Simulation summary

When CsPO2NH (space group #148) is calculated with r²SCAN, the V/N is 16.1 A^3/atom.
When Sr2MgSb2 (space group #36) is calculated with r2SCAN+rVV10, the V/N is 33.7 A^3/atom.